With r²SCAN+rVV10, we obtain for monoclinic Ba2ZnCl6 (No. 14) a net magnetization of 0.00 μB/atom.